First-principles data

r2SCAN+rVV10 run on NaPb2BiCl8 [No. 10] finished: splitting of the top two valence bands = 0.43 eV
r2SCAN+rVV10 run on C24H31BN9Tl [No. 160] finished: splitting of the top two valence bands = 0.45 eV